DFT results

[r2SCAN+U] O8V3Zn [#8]: hole effective mass along [010] = 2.3 m_e, mh* along a = 10 m_e
[DFT-r2SCAN] Ni2Si3Zr [#139]: modulus of rigidity = 105 GPa, E = 262 GPa, Poisson ratio = 0.25, crystallographic density Dx = 5.81 g/cc, bulk modulus under hydrostatic loading = 172 GPa, universal anisotropy = 0.13
[DFT-r2SCAN] Mg17Sr2 [#194]: average Bader volume per Sr atom = 23.8 Å^3, average Bader volume per Mg atom = 21.9 Å^3
[DFT-r2SCAN] Sr2La6Cu3IrO16 [C2/m]: modulus of rigidity = 43.4 GPa, E = 117 GPa, Poisson ratio = 0.35, crystallographic density Dx = 7.11 g/cc, bulk modulus under hydrostatic loading = 133 GPa, universal anisotropy = 1.0